DFT results

compound, system, theory, result
(110) surface of GaAs with one OH bonded to each surface Ga and one H bonded to each surface As, "recoil ejection of H from the surface, 1.35 nm² slab at 0 K, outermost H with 1 bond to substrate O, launched at 6.189 eV along the outward normal, single run", r²SCAN molecular dynamics, normal kinetic energy of the H atom at 1.63 fs 4.53 eV; normal kinetic energy of the H atom at 3.69 fs 1.97 eV; normal kinetic energy of the H atom at 7.06 fs 0.66 eV; normal kinetic energy of the H atom at 12.51 fs 0.30 eV; normal kinetic energy of the H atom at 19.84 fs 0.22 eV
H-terminated Si(110) (one H per surface Si) after addition of 1.6 HF per nm², "recoil ejection of H from the surface, H atom 0.71 Å below the topmost atom, with 1 H-Si bond to the surface, 4.434 eV recoil along the outward surface normal, 1.25 nm² cell, 0 K, single trajectory", r²SCAN molecular dynamics, normal kinetic energy of the H atom at 1.88 fs 4.01 eV; normal kinetic energy of the H atom at 3.95 fs 2.79 eV; normal kinetic energy of the H atom at 6.54 fs 1.40 eV; normal kinetic energy of the H atom at 10.15 fs 0.65 eV; normal kinetic energy of the H atom at 14.98 fs 0.35 eV; normal kinetic energy of the H atom at 22.2 fs 0.21 eV
initially clean Mo(110) with 21.5 H atoms added per nm², "recoil ejection of H from the surface, individual trajectory of hydrogen recoiling perpendicularly outward from the very top of the slab, initial kinetic energy 2.728 eV, 2 H–Mo bonds to the surface, 0 K, 0.84 nm² cell", r²SCAN molecular dynamics, normal kinetic energy of the H atom at 2.45 fs 2.09 eV; normal kinetic energy of the H atom at 5.54 fs 1.03 eV; normal kinetic energy of the H atom at 10.3 fs 0.38 eV; normal kinetic energy of the H atom at 17.54 fs 0.19 eV; normal kinetic energy of the H atom at 25.28 fs 0.13 eV